Computed values

A Cu$_{Ca}$ center in strontium calcium oxide (Sr$_4$CaO$_5$) in I4/m, No. 87 (sublattice concentration 1/4) was studied in HSE06 hybrid DFT (remark: doubtful), where its calculated largest gap near E$_F$ equals 3.238 eV.